Simulation summary

We ran r2SCAN+rVV10 on HNMe2 adsorbed on InP(100)-(2×2), ending in P dimers with one H each (0.72 intact molecules per nm²) and found that its shortest bond from adsorbate N to surface In is 2.58 Å and its largest change in C-N bond length on adsorption is 0.015 Å.